DFT results

| Formula | System | Method | Result |
|---|---|---|---|
| [CrCl(OH)(H2O)4]⁺ dissolved in water | spin-3/2 octahedral complex | B3LYP-D4/C-PCM with 12 explicit outer waters | d_avg(Cr–Cl) 2.348 angstrom; mean Cr–OH bond distance 1.919 angstrom; average Cr–OH₂ bond length 2.040 angstrom; total number of HBs donated to the outer solvating waters 9; number of H-bonds accepted from outer-shell waters 5 |
| [CrCl2(OH)2(H2O)2]⁻(aq) | spin-3/2 octahedral complex | B3LYP-D4/C-PCM with 12 explicit outer waters | d_avg(Cr–Cl) 2.396 angstrom; mean Cr–OH bond distance 1.941 angstrom; average Cr–OH₂ bond length 2.081 angstrom; total number of HBs donated to the outer solvating waters 4; number of H-bonds accepted from outer-shell waters 6 |
| water-solvated [CrCl2(H2O)3] complex | square pyramidal, quintet | B3LYP-D4/C-PCM with 12 explicit outer waters | d_avg(Cr–Cl) 2.433 angstrom; average Cr–OH₂ bond length 2.164 angstrom; total number of HBs donated to the outer solvating waters 6; number of H-bonds accepted from outer-shell waters 5 |
| aqueous [CrO3Cl]⁻ | tetrahedral, singlet | B3LYP-D4/C-PCM with 12 explicit outer waters | d_avg(Cr–Cl) 2.190 angstrom; average chromium–oxo bond length 1.597 angstrom; total number of HBs donated to the outer solvating waters 0.00; number of H-bonds accepted from outer-shell waters 5 |
| [CrCl(H2O)5]²⁺ in aqueous solution | spin-3/2 octahedral complex | B3LYP-D4/C-PCM with 12 explicit outer waters | d_avg(Cr–Cl) 2.332 angstrom; average Cr–OH₂ bond length 2.011 angstrom; total number of HBs donated to the outer solvating waters 10; number of H-bonds accepted from outer-shell waters 2 |